Computed values

Formula  System  Theory  Remark  Elastic momentum-transfer cross section Qm at 100 eV [Å²]  Elastic momentum-transfer cross section Qm at 300 eV [Å²]  Elastic momentum-transfer cross section Qm at 1000 eV [Å²]  Elastic momentum-transfer cross section Qm at 3000 eV [Å²]
free pair of neutral carbon and bromine atoms  CM-frame energies, classical scattering off the repulsive wall of the lowest electronic state found  scalar-relativistic LDA  not checked against measurements  2.43  1.35  0.609  0.258
free pair of neutral sodium and molybdenum atoms  CM-frame energies, classical scattering off the repulsive wall of the lowest electronic state found  scalar-relativistic Hartree-Fock  not checked against measurements  3.56  1.94  0.956  0.448
an isolated pair of neutral Y and Pd atoms  lowest electronic state found, classical scattering by the repulsive part of the potential, by centre-of-mass energy  scalar-relativistic PBE0  not checked against measurements  4.58  3.03  1.76  0.928
an isolated pair of neutral Ta and Ir atoms  lowest electronic state found, classical scattering by the repulsive part of the potential, by centre-of-mass energy  scalar-relativistic PBE0  not checked against measurements  5.05  3.50  2.15  1.28